Computed values

Sr2PdO4 (Pbam) / r2SCAN / mean LO phonon frequency ω$_{LO}$ 51 meV
monoclinic C$_{12}$H$_{6}$Li$_{2}$O$_{4}$ (P2$_{1}$/c) / r2SCAN+rVV10 and r2SCAN / mean LO phonon frequency ω$_{LO}$ 69 meV
CaHfO3 (Imma) / r2SCAN / mean LO phonon frequency ω$_{LO}$ 64 meV
rhombohedral In$_{2}$ZnS$_{4}$ (R3m) / r2SCAN+rVV10 and r2SCAN / mean LO phonon frequency ω$_{LO}$ 33 meV
monoclinic Ta$_{4}$Cu$_{2}$O$_{11}$ (C2/c) / r2SCAN / mean LO phonon frequency ω$_{LO}$ 61 meV
trigonal TiSc$_{2}$Ag$_{2}$S$_{6}$ (P$\bar{3}$1m) / r2SCAN / mean LO phonon frequency ω$_{LO}$ 36 meV
IO2 (P21/c) / r2SCAN+rVV10 and r2SCAN / mean LO phonon frequency ω$_{LO}$ 43 meV
monoclinic In$_{2}$SrBa$_{2}$As$_{4}$ (C2/m) / r2SCAN+rVV10 and r2SCAN / mean LO phonon frequency ω$_{LO}$ 20 meV
orthorhombic ordered SnSe$_{0.5}$S$_{0.5}$ (Pmn2$_{1}$) / r2SCAN+rVV10 and r2SCAN / mean LO phonon frequency ω$_{LO}$ 26 meV
monoclinic IrAsP (P2$_{1}$/c) / r2SCAN / mean LO phonon frequency ω$_{LO}$ 37 meV
monoclinic PdBa$_{6}$Se$_{5}$ (C2/m) / r2SCAN+rVV10 and r2SCAN / mean LO phonon frequency ω$_{LO}$ 20 meV
rhombohedral VCu$_{3}$Te$_{3}$Se (R3m) / r2SCAN / mean LO phonon frequency ω$_{LO}$ 16 meV
trigonal MoW$_{2}$S$_{6}$ (P3m1) / r2SCAN+rVV10 and r2SCAN / mean LO phonon frequency ω$_{LO}$ 47 meV
rhombohedral SbSiSe$_{3}$ (R$\bar{3}$) / r2SCAN+rVV10 and r2SCAN / mean LO phonon frequency ω$_{LO}$ 21 meV
cubic NbTl$_{3}$Se$_{4}$ (I$\bar{4}$3m) / r2SCAN+rVV10 and r2SCAN / mean LO phonon frequency ω$_{LO}$ 13 meV
trigonal GaBiTeO$_{6}$ (P312) / r2SCAN / mean LO phonon frequency ω$_{LO}$ 56 meV
La3MgAlSe7 (P63) / r2SCAN+rVV10 and r2SCAN / mean LO phonon frequency ω$_{LO}$ 25 meV
monoclinic SnPdSe$_{3}$ (C2/m) / r2SCAN+rVV10 and r2SCAN / mean LO phonon frequency ω$_{LO}$ 22 meV
cubic perovskite SnSrO$_{3}$ / r2SCAN / mean LO phonon frequency ω$_{LO}$ 50 meV
tetragonal AlAg$_{2}$BS$_{4}$ (I$\bar{4}$) / r2SCAN / mean LO phonon frequency ω$_{LO}$ 43 meV
monoclinic BAsO$_{3}$ (P2$_{1}$/c) / r2SCAN+rVV10 and r2SCAN / mean LO phonon frequency ω$_{LO}$ 78 meV
hexagonal SnCuNd$_{3}$S$_{7}$ (P6$_{3}$) / r2SCAN / mean LO phonon frequency ω$_{LO}$ 32 meV
Ca4Bi2Te (I-42d) / r2SCAN+rVV10 and r2SCAN / mean LO phonon frequency ω$_{LO}$ 22 meV
monoclinic SnAgLaTe$_{3}$ (P2$_{1}$/m) / r2SCAN+rVV10 and r2SCAN / mean LO phonon frequency ω$_{LO}$ 17 meV